DFT results

compound  space group  method  formation energy from the elements [eV per atom]
tetragonal Ru2Pt  I4/mmm, #139  DFT-PBEsol  -0.01
rhombohedral Sb2Al2PAs3  R3m, #160  SevenNet-0 (machine-learned potential)  -0.15